{"formula": "RhSi", "sg": "Pnma, #62", "case": "silicon-on-rhodium-site plus rhodium monovacancy pair", "xc": "PBEsol", "remark": "the same calculation in r2SCAN missed its lab check on diffusion in compounds", "effective E_f of the defect in stoichiometric material at 300 °C [eV]": 4.75}